LDA on r2SCAN+rVV10 geometries run on shorted MIM capacitor with a monoclinic (P21/c) Hf0.5Zr0.5O2(001) dielectric and W(110) electrodes, 8 cation planes thick, ordered alloy, clamped to the polar phase's lattice, twofold axis a along the polar phase's long axis, bcc W strained to fit the film, abrupt single-domain model (remark: the same calculation in HSE06 missed its lab check) finished: electron injection barrier (average of top and bottom contacts) = 0.77 eV, hole Schottky barrier φp (top and bottom interface average) = 2.96 eV
r2SCAN+rVV10 run on a shorted capacitor of polar (Pca21) Hf0.5Zr0.5O2 (001) between Ti-ended TiN(111) electrodes, 6 cation planes thick, ordered alloy, rock-salt TiN strained to fit the film, abrupt single-domain model, polarization counted from cubic fluorite (remark: the same calculation in HSE06 missed its lab check; the film is so thin that its interfaces distort its middle; the film became distorted at an interface) finished: φBn at the interface where P points from the electrode into the film = 0.80 eV, n-type Schottky barrier with polarisation pointing towards the interface = 0.45 eV, Schottky barrier for holes ΦBp (P away from the contact) = 3.72 eV, Φp (P pointing toward the interface) = 4.07 eV
RPBE on r2SCAN+rVV10 geometries run on polar o-phase (Pca21) Hf0.5Zr0.5O2 (001) layer between two grounded Si-terminated CoSi2 (001) contacts, 10 cation planes thick, ordered alloy, fluorite-type CoSi2 strained to fit the film, abrupt single-domain model, polarization counted from cubic fluorite (remark: the same calculation in HSE06 missed its lab check; the electrode is strained by up to 5.1%) finished: φBn at the interface where P points from the electrode into the film = 1.38 eV, n-type Schottky barrier with polarisation pointing towards the interface = 1.34 eV, Schottky barrier for holes ΦBp (P away from the contact) = 2.75 eV, Φp (P pointing toward the interface) = 2.79 eV
r2SCAN+rVV10 run on short-circuited CoAl/BaTiO3/CoAl (001) heterostructure with Co-terminated CoAl and with BaTiO3 in the tetragonal P4mm phase, 16 cation planes thick, ending in TiO2 below and BaO above, CsCl-type CoAl strained to fit the film, abrupt single-domain model, polarized toward the top interface (remark: the same calculation in HSE06 missed its lab check; carriers spilled into the film in r2SCAN+rVV10, so barriers and fields reflect a pinned band edge, not the interface) finished: φBn at the interface where P points from the electrode into the film = 0.48 eV, n-type Schottky barrier with polarisation pointing towards the interface = -0.21 eV, Schottky barrier for holes ΦBp (P away from the contact) = 1.73 eV, Φp (P pointing toward the interface) = 2.42 eV
TASK on r2SCAN+rVV10 geometries run on zero-bias MIM junction of FE Hf0.5Zr0.5O2(111) (Pca2_1) with Ru(0001) on both sides, 6 cation planes thick, ordered alloy, hcp Ru strained to fit the film, abrupt single-domain model, polarization counted from cubic fluorite, with 1/4 O removed for each outermost cation at its top interface, polarized toward the top interface (remark: the same calculation in HSE06 missed its lab check) finished: φBn at the interface where P points from the electrode into the film = 2.16 eV, n-type Schottky barrier with polarisation pointing towards the interface = 2.22 eV, Schottky barrier for holes ΦBp (P away from the contact) = 3.16 eV, Φp (P pointing toward the interface) = 3.10 eV
HSE06 band edges on the r2SCAN+rVV10 line-up run on a shorted capacitor of wurtzite Al0.67Sc0.33N (0001) between Al(111) electrodes, 8 cation planes thick, ordered alloy with zigzag chains of the rarer cation, fcc Al strained to fit the film, abrupt single-domain model, with 1/3 O added for each outermost cation at its top interface, polarized toward the top interface (remark: this method missed its lab check; an electrode reconstructed) finished: φBn at the interface where P points from the electrode into the film = 1.24 eV, n-type Schottky barrier with polarisation pointing towards the interface = 1.11 eV, Schottky barrier for holes ΦBp (P away from the contact) = 2.97 eV, Φp (P pointing toward the interface) = 3.09 eV
TASK on r2SCAN+rVV10 geometries run on ferroelectric Pca2_1 ZrO2(001) film sandwiched between Ta-terminated TaC(111) electrodes under short-circuit conditions, 8 cation planes thick, rock-salt TaC strained to fit the film, abrupt single-domain model, polarization counted from cubic fluorite (remark: the same calculation in HSE06 missed its lab check) finished: φBn at the interface where P points from the electrode into the film = 1.17 eV, n-type Schottky barrier with polarisation pointing towards the interface = 1.81 eV, Schottky barrier for holes ΦBp (P away from the contact) = 3.96 eV, Φp (P pointing toward the interface) = 3.33 eV
r2SCAN+rVV10 run on short-circuited SrRuO3/PbTiO3/SrRuO3 (001) capacitor with a tetragonal P4mm film and RuO2-terminated electrodes, 17 cation planes thick, ending in PbO, at -1% biaxial strain, cubic perovskite SrRuO3 strained to fit the film, abrupt single-domain model (remark: the same calculation in HSE06 missed its lab check; sensitive to spin; carriers spilled into the film in r2SCAN+rVV10, so barriers and fields reflect a pinned band edge, not the interface) finished: φBn at the interface where P points from the electrode into the film = 1.44 eV, n-type Schottky barrier with polarisation pointing towards the interface = -0.11 eV, Schottky barrier for holes ΦBp (P away from the contact) = 0.57 eV, Φp (P pointing toward the interface) = 2.11 eV
PBEsol in Quantum ESPRESSO on r2SCAN+rVV10 geometries run on wurtzite-type AlN(0001) capacitor with Ta-terminated TaC(111) electrodes at zero bias, 8 cation planes thick, rock-salt TaC strained to fit the film, abrupt single-domain model (remark: the same calculation in HSE06 missed its lab check) finished: φBn at the interface where P points from the electrode into the film = 2.22 eV, n-type Schottky barrier with polarisation pointing towards the interface = 1.44 eV, Schottky barrier for holes ΦBp (P away from the contact) = 1.96 eV, Φp (P pointing toward the interface) = 2.74 eV
PBEsol on r2SCAN+rVV10 geometries run on short-circuited metal-ferroelectric-metal stack of orthorhombic Pca2_1 ZrO2(001) with NiO2-terminated LaNiO3(001) on both sides, 8 cation planes thick, cubic perovskite LaNiO3 strained to fit the film, abrupt single-domain model, polarization counted from cubic fluorite (remark: the same calculation in HSE06 missed its lab check; the electrode is strained by up to 5.7%; an electrode reconstructed; carriers spilled into the film in r2SCAN+rVV10, so barriers and fields reflect a pinned band edge, not the interface) finished: φBn at the interface where P points from the electrode into the film = 3.82 eV, n-type Schottky barrier with polarisation pointing towards the interface = 3.58 eV, Schottky barrier for holes ΦBp (P away from the contact) = 0.03 eV, Φp (P pointing toward the interface) = 0.27 eV
HSE06 band edges on the r2SCAN+rVV10 line-up run on zero-bias MIM junction of FE Hf0.5Zr0.5O2(001) (Pca2_1) with Mo(110) on both sides, 8 cation planes thick, ordered alloy, at -2% biaxial strain, bcc Mo strained to fit the film, abrupt single-domain model, polarization counted from cubic fluorite (remark: this method missed its lab check) finished: φBn at the interface where P points from the electrode into the film = 2.30 eV, n-type Schottky barrier with polarisation pointing towards the interface = 2.38 eV, Schottky barrier for holes ΦBp (P away from the contact) = 3.48 eV, Φp (P pointing toward the interface) = 3.39 eV
TASK on r2SCAN+rVV10 geometries run on Ir(110)/w-AlN(0001)/Ir(110) capacitor in short circuit, 8 cation planes thick, fcc Ir strained to fit the film, abrupt single-domain model (remark: the same calculation in HSE06 missed its lab check) finished: φBn at the interface where P points from the electrode into the film = 4.22 eV, n-type Schottky barrier with polarisation pointing towards the interface = 3.65 eV, Schottky barrier for holes ΦBp (P away from the contact) = 1.77 eV, Φp (P pointing toward the interface) = 2.35 eV
TASK on r2SCAN+rVV10 geometries run on a shorted capacitor of wurtzite Al0.67Sc0.33N (0001) between Pt(111) electrodes, 8 cation planes thick, ordered alloy with zigzag chains of the rarer cation, fcc Pt strained to fit the film, abrupt single-domain model, with 1/3 N removed and 1/3 O added for each outermost cation at its top interface, polarized toward the top interface (remark: the same calculation in HSE06 missed its lab check) finished: φBn at the interface where P points from the electrode into the film = 2.28 eV, n-type Schottky barrier with polarisation pointing towards the interface = 1.89 eV, Schottky barrier for holes ΦBp (P away from the contact) = 1.58 eV, Φp (P pointing toward the interface) = 1.98 eV
LDA on r2SCAN+rVV10 geometries run on wurtzite-type GaN(0001) capacitor with N-terminated TiN(111) electrodes at zero bias, 8 cation planes thick, rock-salt TiN strained to fit the film, abrupt single-domain model (remark: the same calculation in HSE06 missed its lab check; the electrode is strained by up to 6.6%; an electrode reconstructed; sensitive to the k-mesh; in GaN, electron barriers came out too high and hole barriers too low) finished: φBn at the interface where P points from the electrode into the film = 1.00 eV, n-type Schottky barrier with polarisation pointing towards the interface = 0.89 eV, Schottky barrier for holes ΦBp (P away from the contact) = 0.98 eV, Φp (P pointing toward the interface) = 1.10 eV
LDA on r2SCAN+rVV10 geometries run on a shorted capacitor of wurtzite GaN (0001) between N-ended ZrN(111) electrodes, 8 cation planes thick, rock-salt ZrN strained to fit the film, abrupt single-domain model (remark: the same calculation in HSE06 missed its lab check; carriers spilled into the film in r2SCAN+rVV10, so barriers and fields reflect a pinned band edge, not the interface; in GaN, electron barriers came out too high and hole barriers too low) finished: φBn at the interface where P points from the electrode into the film = -0.51 eV, n-type Schottky barrier with polarisation pointing towards the interface = 0.60 eV, Schottky barrier for holes ΦBp (P away from the contact) = 2.47 eV, Φp (P pointing toward the interface) = 1.36 eV
RPBE on r2SCAN+rVV10 geometries run on short-circuited SrRuO3/BaTiO3/SrRuO3 (001) capacitor with a tetragonal P4mm film and RuO2-terminated electrodes, 25 cation planes thick, ending in BaO, cubic perovskite SrRuO3 strained to fit the film, abrupt single-domain model (remark: the same calculation in HSE06 missed its lab check; sensitive to spin; a band edge is near the Fermi level in r2SCAN+rVV10, so carriers may spill into the film) finished: φBn at the interface where P points from the electrode into the film = 0.91 eV, n-type Schottky barrier with polarisation pointing towards the interface = 0.07 eV, Schottky barrier for holes ΦBp (P away from the contact) = 0.98 eV, Φp (P pointing toward the interface) = 1.82 eV
RPBE on r2SCAN+rVV10 geometries run on Rh(110)/w-AlN(0001)/Rh(110) capacitor in short circuit, 8 cation planes thick, fcc Rh strained to fit the film, abrupt single-domain model (remark: the same calculation in HSE06 missed its lab check) finished: φBn at the interface where P points from the electrode into the film = 3.13 eV, n-type Schottky barrier with polarisation pointing towards the interface = 2.17 eV, Schottky barrier for holes ΦBp (P away from the contact) = 1.18 eV, Φp (P pointing toward the interface) = 2.14 eV
spin-polarized r2SCAN+rVV10 on geometries relaxed without spin run on a shorted capacitor of wurtzite AlN (0001) between Ti-ended TiN(111) electrodes, 8 cation planes thick, rock-salt TiN strained to fit the film, abrupt single-domain model (remark: the same calculation in HSE06 missed its lab check; sensitive to spin) finished: φBn at the interface where P points from the electrode into the film = 2.30 eV, n-type Schottky barrier with polarisation pointing towards the interface = 2.51 eV, Schottky barrier for holes ΦBp (P away from the contact) = 2.63 eV, Φp (P pointing toward the interface) = 2.43 eV
PBEsol on r2SCAN+rVV10 geometries run on a shorted capacitor of wurtzite Al0.67Sc0.33N (0001) between Ti-ended TiN(111) electrodes, 8 cation planes thick, ordered alloy with zigzag chains of the rarer cation, rock-salt TiN strained to fit the film, abrupt single-domain model, with 1/3 N removed for each outermost cation at its top interface, polarized away from the top interface (remark: the same calculation in HSE06 missed its lab check; the electrode is strained by up to 5.6%; a band edge may be pinned at the Fermi level) finished: φBn at the interface where P points from the electrode into the film = 0.27 eV, n-type Schottky barrier with polarisation pointing towards the interface = 1.54 eV, Schottky barrier for holes ΦBp (P away from the contact) = 2.63 eV, Φp (P pointing toward the interface) = 1.36 eV
r2SCAN+rVV10 run on tetragonal P4mm PbTiO3(001) ferroelectric capacitor with Pd(001) electrodes under short-circuit boundary conditions, 16 cation planes thick, ending in TiO2 below and PbO above, fcc Pd strained to fit the film, abrupt single-domain model, polarized toward the top interface (remark: the same calculation in HSE06 missed its lab check) finished: φBn at the interface where P points from the electrode into the film = 1.15 eV, n-type Schottky barrier with polarisation pointing towards the interface = 0.66 eV, Schottky barrier for holes ΦBp (P away from the contact) = 0.87 eV, Φp (P pointing toward the interface) = 1.36 eV
spin-polarized r2SCAN+rVV10 on geometries relaxed without spin run on shorted capacitor of polar (Pca21) Hf0.5Zr0.5O2 (001) on Ti-ended TiN(111) and under W(110), 8 cation planes thick, ordered alloy, rock-salt TiN and bcc W strained to fit the film, abrupt single-domain model, polarization counted from cubic fluorite, polarized away from the top interface (remark: the same calculation in HSE06 missed its lab check; the film became distorted at an interface) finished: φBn at the interface where P points from the electrode into the film = 1.27 eV, n-type Schottky barrier with polarisation pointing towards the interface = 0.49 eV, Schottky barrier for holes ΦBp (P away from the contact) = 3.30 eV, Φp (P pointing toward the interface) = 4.08 eV
LDA on r2SCAN+rVV10 geometries run on Mo(110)/w-Al0.67Sc0.33N(0001)/Mo(110) capacitor in short circuit, 8 cation planes thick, ordered alloy with zigzag chains of the rarer cation, bcc Mo strained to fit the film, abrupt single-domain model, with 1 N added for each outermost cation at its top interface, polarized toward the top interface (remark: the same calculation in HSE06 missed its lab check) finished: φBn at the interface where P points from the electrode into the film = 0.85 eV, n-type Schottky barrier with polarisation pointing towards the interface = 1.72 eV, Schottky barrier for holes ΦBp (P away from the contact) = 2.02 eV, Φp (P pointing toward the interface) = 1.15 eV
LDA on r2SCAN+rVV10 geometries run on short-circuited metal-ferroelectric-metal stack of orthorhombic Pca2_1 HfO2(001) with VO2-terminated SrVO3(001) on both sides, 8 cation planes thick, cubic perovskite SrVO3 strained to fit the film, abrupt single-domain model, polarization counted from cubic fluorite (remark: the same calculation in HSE06 missed its lab check; the electrode is strained by up to 7.2%; an electrode reconstructed; sensitive to spin) finished: φBn at the interface where P points from the electrode into the film = 2.14 eV, n-type Schottky barrier with polarisation pointing towards the interface = 2.70 eV, Schottky barrier for holes ΦBp (P away from the contact) = 2.20 eV, Φp (P pointing toward the interface) = 1.64 eV
PBEsol on r2SCAN+rVV10 geometries run on a shorted capacitor of polar (Pca21) Hf0.5Zr0.5O2 (001) between NbN(001) electrodes, 8 cation planes thick, ordered alloy, rock-salt NbN strained to fit the film, abrupt single-domain model, polarization counted from cubic fluorite (remark: the same calculation in HSE06 missed its lab check; the electrode is strained by up to 6.6%; the film became distorted at an interface) finished: φBn at the interface where P points from the electrode into the film = 1.83 eV, n-type Schottky barrier with polarisation pointing towards the interface = 1.10 eV, Schottky barrier for holes ΦBp (P away from the contact) = 2.20 eV, Φp (P pointing toward the interface) = 2.93 eV
PBEsol with a finer k-mesh on r2SCAN+rVV10 geometries run on tetragonal P4mm BaTiO3(001) ferroelectric capacitor with Pt(001) electrodes under short-circuit boundary conditions, 13 cation planes thick, ending in TiO2, fcc Pt strained to fit the film, abrupt single-domain model (remark: the same calculation in HSE06 missed its lab check; carriers spilled into the film in r2SCAN+rVV10, so barriers and fields reflect a pinned band edge, not the interface) finished: φBn at the interface where P points from the electrode into the film = 0.18 eV, n-type Schottky barrier with polarisation pointing towards the interface = -0.23 eV, Schottky barrier for holes ΦBp (P away from the contact) = 1.62 eV, Φp (P pointing toward the interface) = 2.03 eV
RPBE on r2SCAN+rVV10 geometries run on shorted Al0.67Sc0.33N thin-film capacitor (wurtzite structure, (0001) orientation) with TiB2(0001) electrodes terminated by boron, 8 cation planes thick, ordered alloy with zigzag chains of the rarer cation, AlB2-type TiB2 strained to fit the film, abrupt single-domain model (remark: the same calculation in HSE06 missed its lab check; the electrode is strained by up to 6.8%; an electrode reconstructed) finished: φBn at the interface where P points from the electrode into the film = 1.15 eV, n-type Schottky barrier with polarisation pointing towards the interface = 2.48 eV, Schottky barrier for holes ΦBp (P away from the contact) = 2.01 eV, Φp (P pointing toward the interface) = 0.68 eV
PBEsol on r2SCAN+rVV10 geometries run on wurtzite ZnO(0001) sandwiched between short-circuited Ru(0001) electrodes, 8 cation planes thick, hcp Ru strained to fit the film, abrupt single-domain model (remark: the same calculation in HSE06 missed its lab check; carriers spilled into the film in r2SCAN+rVV10, so barriers and fields reflect a pinned band edge, not the interface) finished: φBn at the interface where P points from the electrode into the film = -0.85 eV, n-type Schottky barrier with polarisation pointing towards the interface = 0.05 eV, Schottky barrier for holes ΦBp (P away from the contact) = 1.55 eV, Φp (P pointing toward the interface) = 0.66 eV
r2SCAN+rVV10 run on a shorted capacitor of wurtzite Zn0.67Mg0.33O (0001) between Ir(111) electrodes, 8 cation planes thick, ordered alloy with zigzag chains of the rarer cation, fcc Ir strained to fit the film, abrupt single-domain model (remark: the same calculation in HSE06 missed its lab check; a band edge is near the Fermi level in r2SCAN+rVV10, so carriers may spill into the film) finished: φBn at the interface where P points from the electrode into the film = 0.07 eV, n-type Schottky barrier with polarisation pointing towards the interface = 0.99 eV, Schottky barrier for holes ΦBp (P away from the contact) = 2.07 eV, Φp (P pointing toward the interface) = 1.15 eV
PBEsol on r2SCAN+rVV10 geometries run on polar o-phase (Pca21) ZrO2 (001) layer between two grounded Si-terminated NiSi2 (001) contacts, 8 cation planes thick, fluorite-type NiSi2 strained to fit the film, abrupt single-domain model, polarization counted from cubic fluorite (remark: the same calculation in HSE06 missed its lab check; the electrode is strained by up to 5.8%; an electrode reconstructed) finished: φBn at the interface where P points from the electrode into the film = 0.97 eV, n-type Schottky barrier with polarisation pointing towards the interface = 0.90 eV, Schottky barrier for holes ΦBp (P away from the contact) = 2.84 eV, Φp (P pointing toward the interface) = 2.91 eV
PBEsol with a finer k-mesh on r2SCAN+rVV10 geometries run on short-circuited metal-ferroelectric-metal stack of orthorhombic Pca2_1 ZrO2(001) with SrO-terminated SrVO3(001) on both sides, 8 cation planes thick, cubic perovskite SrVO3 strained to fit the film, abrupt single-domain model, polarization counted from cubic fluorite (remark: the same calculation in HSE06 missed its lab check; the electrode is strained by up to 6.3%; sensitive to spin) finished: φBn at the interface where P points from the electrode into the film = 1.35 eV, n-type Schottky barrier with polarisation pointing towards the interface = 1.58 eV, Schottky barrier for holes ΦBp (P away from the contact) = 2.49 eV, Φp (P pointing toward the interface) = 2.26 eV
self-consistent HSE06 on r2SCAN+rVV10 geometries run on shorted Al0.67Sc0.33N thin-film capacitor (wurtzite structure, (0001) orientation) with WN(0001) electrodes terminated by nitrogen, 8 cation planes thick, ordered alloy with zigzag chains of the rarer cation, NiAs-type WN strained to fit the film, abrupt single-domain model (remark: the same calculation in HSE06 missed its lab check; an electrode reconstructed; a band edge is near the Fermi level in r2SCAN+rVV10, so carriers may spill into the film; a hybrid is unreliable in the metal) finished: φBn at the interface where P points from the electrode into the film = 3.52 eV, n-type Schottky barrier with polarisation pointing towards the interface = 3.83 eV, Schottky barrier for holes ΦBp (P away from the contact) = 0.74 eV, Φp (P pointing toward the interface) = 0.43 eV
LDA on r2SCAN+rVV10 geometries run on a shorted capacitor of tetragonal (P4mm) BaTiO3 (001) between Ru-ended RuAl(001) electrodes, 16 cation planes thick, ending in TiO2 below and BaO above, CsCl-type RuAl strained to fit the film, abrupt single-domain model, polarized away from the top interface (remark: the same calculation in HSE06 missed its lab check; the electrode is strained by up to 5.9%; carriers spilled into the film in r2SCAN+rVV10, so barriers and fields reflect a pinned band edge, not the interface) finished: φBn at the interface where P points from the electrode into the film = -0.13 eV, n-type Schottky barrier with polarisation pointing towards the interface = -0.10 eV, Schottky barrier for holes ΦBp (P away from the contact) = 1.91 eV, Φp (P pointing toward the interface) = 1.87 eV